| Crystal | Space group | System | Functional | Remark | Surface energy [J/m²] | experiment |
|---|---|---|---|---|---|---|
| cubic perovskite CsCdBr3 | Pm-3m | (210) surface | r²SCAN+rVV10 | - | 0.3 | - |
| NaY₂RuIrH₁₂(112̄0) surface | R3m | - | r²SCAN | - | 0.8 | - |
| Cs2LiBiO3 | P213 | (210) surface | r²SCAN | - | 0.3 | - |
| Hg₃Se₂S(112) surface | C2 | - | r²SCAN+rVV10 | - | 0.4 | - |
| GaAlO₃(112̄0) surface | R3c | - | r²SCAN | - | 1.9 | - |
| NaLi2ErO3 | P21/c | (101) surface | r²SCAN | - | 0.9 | - |
| WO₃(111) surface | I4̄2d | - | r²SCAN+U | - | 0.7 | - |
| Y₄BS₃(100) surface | Pm3̄m | - | GGA-PBEsol | - | 0.8 | - |
| AlCl₃(010) surface | Fddd | - | r²SCAN | - | 0.1 | - |
| Ni₆PtO₈(311) surface | Fm3̄m | - | r²SCAN+U | may be polar | 1.9 | - |
| Ga7BN8 | Cm | (001) surface | r²SCAN | - | 1.6 | - |
| GaAl₄As₅(112̄0) surface | R3m | - | r²SCAN+rVV10 | - | 0.9 | - |
| YTcB₂(011) surface | Pnma | - | r²SCAN | - | 2.3 | - |
| ScRh₂In(101̄3) surface | P6₃/mmc | - | r²SCAN | - | 1.3 | - |
| MgCl2 | Fd-3m | (110) surface | r²SCAN | - | 0.3 | - |
| Si(321) surface | Ia3̄ | - | r²SCAN | - | 1.2 | Si (Fd-3m): surface energy = 1.23 J/m² ({111} implied) |
| MgZnCl₄(010) surface | P2₁/c | - | r²SCAN | - | 0.1 | - |
| Ba8Au4AsP3 | Pm-3m | (321) surface | r²SCAN+rVV10 | - | 0.7 | - |
| Zn₂Si₂As₃P(301̄) surface | C2 | - | r²SCAN | - | 0.8 | - |
| OsBe | P-6m2 | (21-31) surface | r²SCAN | - | 2.6 | - |
| Li₂CdTe₂(0001) surface | P3m1 | - | r²SCAN+rVV10 | may be polar | 0.5 | - |
| BaAg3AuCd | P-6m2 | (20-21) surface | r²SCAN | - | 0.7 | - |
| ZnSb2O4 | P42/mbc | (210) surface | r²SCAN | - | 0.4 | - |
| Cd₂ZnGaSi₂As₅S(112) surface | P1 | - | r²SCAN | - | 0.7 | - |
| TiWB₂(100) surface | Amm2 | - | r²SCAN | - | 3.7 | - |
| Ag₃Sn₂Si₃P₆(211) surface | I4̄3m | - | r²SCAN | may be polar | 0.9 | - |
| GaSi₃Se(112̄3) surface | P3̄m1 | - | r²SCAN+rVV10 | - | 1.3 | - |
| RbHg₂AlTe₄(0001) surface | P3₁21 | - | r²SCAN | - | 0.2 | - |
| CeV₄O₁₂(001) surface | Pbcn | - | r²SCAN | - | 0.4 | - |
| Ba₂Y₂Sc₂HfRu₂As₂O₈(001) surface | I4/mmm | - | DFT-LDA | - | 0.9 | - |
| GaAlSi2As2 | P63mc | (11-22) surface | r²SCAN+rVV10 | may be polar | 1.3 | - |
| Pb₄Bi₃(145̄0) surface | R3̄ | - | r²SCAN+rVV10 | - | 0.5 | - |